Calculated properties

* As2Sb2Br5ClI6, isolated sheet: DFT-r2SCAN (remark: doubtful) ionization potential (IP) 6.95 eV
* příbramite (CuSbSe2) (Pnma), (010) surface, 6.1 Å film: DFT-PBEsol ionization potential (IP) 4.76 eV [observed: CuSbSe2 (Pnma): ionisation energy = 4.88 eV (hydrazine solution-processed film)]
* ordered ZnSe0.5Te0.5 (R3m), (11-20) surface, 6.2 Å film: HSE06@PBE ionization potential (IP) 5.94 eV
* LaSi2TaO8 (I-4m2), (1 0 0) surface, 6.9 Å film: HSE06@PBE ionization potential (IP) 8.42 eV
* PbSnI6 (R3), isolated sheet, 1 layer: HSE06@PBE ionization potential (IP) 6.67 eV
* defect stannite zinc indium selenide, (1 0 1) surface, 15.3 Å film: DFT-r2SCAN ionization potential (IP) 6.06 eV
* Ge2Bi2InGaSe8, sheet: DFT-HSE06 (remark: doubtful) ionization potential (IP) 5.72 eV
* CdAs (Pbca), (0 0 1) surface, 8.2 Å film: PBE+D4 ionization potential (IP) 4.45 eV